With ωB97M-V//ωB97X-D3(BJ), we obtain for the gas-phase ion-pair formation e⁻ + Se(NMe2)2 → Se(NMe2)⁺ + NMe2⁻ + e⁻ (remark: not checked against measurements) a thermochemical threshold energy at 0 K of 9.06 eV. Calculations on the gas-phase electron-impact dissociative ionization e + BH(CO) → B(CO)⁺ + H + 2e with r2SCAN-D4//ωB97X-D3(BJ) (remark: not checked against measurements) yield a thermochemical threshold energy at 0 K of 13.82 eV. Calculations on the gas-phase ion-pair formation e⁻ + IrCp(py) → Ir(py)⁺ + Cp⁻ + e⁻ (py: pyridine) with PBE0-D3(BJ)//ωB97X-D3(BJ) (remark: not checked against measurements) yield a thermochemical threshold energy at 0 K of 9.84 eV. With B2GP-PLYP-D3(BJ)//ωB97X-D3(BJ), we obtain for the gas-phase dissociative electron attachment e⁻ + BMe2(NH2) → BMe2 + NH2⁻ (remark: not checked against measurements) a thermochemical threshold energy at 0 K of 5.11 eV. With CCSD(T)//ωB97X-D3(BJ), we obtain for the fragmentation of an isolated SbCl2(SH) molecule into SbCl2⁻ and SH upon electron attachment (remark: not checked against measurements; a ground state's spin is unsure) a thermochemical threshold energy at 0 K of 0.68 eV. With B2GP-PLYP-D3(BJ)//ωB97X-D3(BJ), we obtain for the gas-phase dissociative electron attachment e⁻ + CH2SiMe3 → SiMe3 + CH2⁻ (parent molecule: trimethylsilylmethyl radical) (remark: not checked against measurements) a thermochemical threshold energy at 0 K of 3.75 eV. With r2SCAN-D4//ωB97X-D3(BJ), we obtain for the gas-phase dissociative ionization e⁻ + SnCl(NMe2)2 → SnCl(NMe2)⁺ + NMe2 + 2 e⁻ (remark: not checked against measurements; a structure keeps a stray imaginary mode) a thermochemical threshold energy at 0 K of 8.47 eV. Calculations on the gas-phase ion-pair formation e⁻ + Zr(NMe2)(OH) → Zr(OH)⁺ + NMe2⁻ + e⁻ with B2GP-PLYP-D3(BJ)//ωB97X-D3(BJ) (remark: not checked against measurements; a ground state's spin is unsure) yield a thermochemical threshold energy at 0 K of 9.48 eV. With PBE0-D3(BJ)//ωB97X-D3(BJ), we obtain for the gas-phase dissociative electron attachment e⁻ + InCl2(OMe) → InCl2 + OCH3⁻ (remark: not checked against measurements) a thermochemical threshold energy at 0 K of 1.27 eV. With ωB97M-V//ωB97X-D3(BJ), we obtain for dissociative ionization of gaseous Ir(CO)(N2) to Ir(CO)⁺ + N2 + 2e⁻ by electron impact (remark: not checked against measurements) a thermochemical threshold energy at 0 K of 9.48 eV. With r2SCAN-D4//ωB97X-D3(BJ), we obtain for the gas-phase ion-pair formation e⁻ + Hf(EtCp)(NMe2)3 → Hf(NMe2)3⁺ + EtCp⁻ + e⁻ (remark: not checked against measurements) a thermochemical threshold energy at 0 K of 7.72 eV. Calculations on the gas-phase dissociative electron attachment e⁻ + GeCl3(OiPr) → GeCl2(OiPr)⁻ + Cl with r2SCAN-D4//ωB97X-D3(BJ) (remark: not checked against measurements) yield a thermochemical threshold energy at 0 K of 0.39 eV. Calculations on the gas-phase ion-pair formation e⁻ + Ir(EtCp)(C2H4) → Ir(C2H4)⁺ + EtCp⁻ + e⁻ with r2SCAN-D4//ωB97X-D3(BJ) (remark: not checked against measurements) yield a thermochemical threshold energy at 0 K of 9.88 eV. With CCSD(T)//ωB97X-D3(BJ), we obtain for the gas-phase dissociative electron attachment e⁻ + MoCl2(OEt) → MoCl2⁻ + OEt (remark: not checked against measurements; a structure keeps a stray imaginary mode) a thermochemical threshold energy at 0 K of 1.53 eV. Calculations on the gas-phase electron-impact dissociative ionization WCl5(OH2) + e⁻ → H2O⁺ + WCl5 + 2e⁻ with ωB97M-V//ωB97X-D3(BJ) (remark: not checked against measurements) yield a thermochemical threshold energy at 0 K of 13.12 eV. With B2GP-PLYP-D3(BJ)//ωB97X-D3(BJ), we obtain for the gas-phase dissociative ionization e⁻ + SnH(OMe)3 → SnH(OMe)2⁺ + OCH3 + 2 e⁻ (remark: not checked against measurements) a thermochemical threshold energy at 0 K of 10.56 eV.